Calculated properties

Task: estimate the r2SCAN molecular dynamics result for one impact of a neutral 15 eV He atom on uncovered W(100) substrate (incident along the normal, on a line that passes 1.87 Å from W at the top and 0.60 Å from W 1.5 Å below the top, slab at 0 K) (remark: one trajectory, not a mean).
Answer: maximum He penetration depth (measured from the highest target atom, negative above it) 0.63 Å, closest-approach distance r_min of the projectile to any tungsten atom 1.21 Å and max. recoil KE of any W slab atom 0.64 eV